{"compound": "BaFeCu5As2", "space_group": "P4/mmm", "method": "r²SCAN+rVV10", "largest local moment [μ_B]": 2.90, "magnetization [T]": 0.00, "absolute spin polarisation at the Fermi level [%]": 0.0, "energy gain of the FM state over the most stable alternative spin configuration [meV per magnetic atom]": -74}
{"compound": "Ni₅Zn₃Al₂", "space_group": "P4/mmm, tetragonal", "method": "r2SCAN meta-GGA", "largest local moment [μ_B]": 0.20, "magnetization [T]": 0.02, "absolute spin polarisation at the Fermi level [%]": 1, "energy gain of the FM state over the most stable alternative spin configuration [meV per magnetic atom]": 1}
{"compound": "K₂Mn₃S₄", "space_group": "Ibam, orthorhombic", "method": "DFT (PBE)", "largest local moment [μ_B]": 3.73, "magnetization [T]": 0.00, "energy gain of the FM state over the most stable alternative spin configuration [meV per magnetic atom]": -528}
{"compound": "Sr₄V₃O₉", "space_group": "Immm, orthorhombic", "method": "DFT (PBE)", "largest local moment [μ_B]": 0.93, "magnetization [T]": 0.00, "absolute spin polarisation at the Fermi level [%]": 0.0, "energy gain of the FM state over the most stable alternative spin configuration [meV per magnetic atom]": -1}
{"compound": "MnFeO3", "space_group": "C2", "method": "r²SCAN+U", "largest local moment [μ_B]": 3.90, "magnetization [T]": 0.00, "energy gain of the FM state over the most stable alternative spin configuration [meV per magnetic atom]": -135.5}
{"compound": "U₃O₆F", "space_group": "Immm, orthorhombic", "method": "r2SCAN meta-GGA", "largest local moment [μ_B]": 1.50, "absolute spin polarisation at the Fermi level [%]": 100}
{"compound": "Cd₄MnTe₅", "space_group": "I4̄, tetragonal", "method": "r²SCAN+rVV10", "largest local moment [μ_B]": 4.38, "magnetization [T]": 0.00, "energy gain of the FM state over the most stable alternative spin configuration [meV per magnetic atom]": -5}
{"compound": "TiV2Mo", "space_group": "F-43m", "method": "DFT (PBE)", "largest local moment [μ_B]": 0.88, "magnetization [T]": 0.00, "absolute spin polarisation at the Fermi level [%]": 0.0, "energy gain of the FM state over the most stable alternative spin configuration [meV per magnetic atom]": -11}